Computed values

| crystal | symmetry | system | method | remark | Fermi contact hyperfine parameter a of ¹¹⁵In [MHz] | axial component of the ¹¹⁵In hyperfine tensor, (A∥ − a_iso)/2 [MHz] |
|---|---|---|---|---|---|---|
| IGZO | P2/m, monoclinic | O_i–Al_Ga, Ga and Zn ordered in rows, charge +1, spin 1/2, about Cs symmetry, nucleus: In with 6 O at 2.09 to 2.27 Å, 3.01 Å from the atom with the most spin, mean of 2 alike | r²SCAN on HSE06 geometries | the isotropic part lacks core polarization | -83.7 | 5.56 |
| bixbyite indium oxide | - | Cu_In, charge 0, spin 1, on the In site with 6 O at a mean 2.18 Å, about S6 symmetry, nucleus: In with 6 O at 2.14 to 2.23 Å, 6.36 Å from the atom with the most spin, mean of 6 alike | r²SCAN on HSE06 geometries | the isotropic part lacks core polarization | -1.69 | 0.06 |
| zinc-blende InP | F-43m | vacancy of In, charge -2, spin 1/2, about C3v symmetry, nucleus: In with 4 P at 2.56 Å, 4.79 Å from the atom with the most spin, mean of 3 alike | HSE06 | the isotropic part lacks core polarization | -13.2 | -0.35 |